First-principles data

According to RPBE on r²SCAN+rVV10 geometries, the Cu/o-Hf0.5Zr0.5O2/Cu stack in short circuit ((001)-oriented Pca2_1 film, (110)-oriented metal) (idealized single-domain stack with sharp interfaces, ordered alloy film of 8 cation planes, its in-plane lattice imposed on cubic close-packed Cu, polarization taken as the change from cubic fluorite) (remark: not checked against measurements) has an Ez in the film (+z along the out-of-plane polarization) of 0.7 MV/cm.
At the detailed balance with unit sticking on r²SCAN+rVV10//rev-vdW-DF2 level, cyclo[CH2CH2CH2CH2CH2CH2] adsorbed on Al-terminated γ-TiAl(110) (remark: the same calculation in rev-vdW-DF2 missed its lab check on binding energies; the slab's lower magnetic state isn't used) shows a base-10 logarithm of the desorption rate constant in s⁻¹ at 200 °C of 11.6, a base-10 logarithm of the desorption rate constant in s⁻¹ at 300 °C of 12.1 and a base-10 logarithm of the desorption rate constant in s⁻¹ at 400 °C of 12.4.